First-principles data

Compound	Space group	Functional	Remark	Result
Sc3TaMo4O20	P-1	r2SCAN+U	-	B_0 33 GPa
CsHf2S4	P21/m	DFT-r2SCAN	-	total magnetic moment per atom 0.0 μ_B/atom
monoclinic HoTi₃₁C₃₁H	Cm, monoclinic	DFT-r2SCAN	4f moments left out	total magnetic moment per atom 0.0 μ_B/atom
monoclinic Mg₃Te₂Se	Cc, monoclinic	DFT-HSE06	-	theoretical minimum direct energy gap 3.20 eV
triclinic AlSi₂B₄O₅N₄(OH)	P1, triclinic	DFT-r2SCAN	-	formation energy per atom -2.2 eV/atom
triclinic Ta₄₈ReSi₁₅	P1, triclinic	DFT-r2SCAN	-	B_0 219 GPa
monoclinic MgAu₂O₄	C2/c, monoclinic	DFT-r2SCAN	-	theoretical energy band gap 1.7 eV
cubic GeTe₃O₈	Ia-3, cubic	DFT-HSE06	-	volume 14 Å3/atom
triclinic ordered ZnBe₄Se₃.₅S₁.₅	P1, triclinic	r2SCAN+rVV10	-	theoretical minimum direct energy gap 3.89 eV
orthorhombic Mg₂In₂O₅	Pbam, orthorhombic	DFT-r2SCAN	-	formation energy per atom -2.3 eV/atom
trigonal CsZr₅O₂N₄	P-3m1, trigonal	DFT-r2SCAN	-	total magnetic moment per atom 0.0 μ_B/atom
CaTe2O5	P21/c	DFT-r2SCAN	-	B_0 32 GPa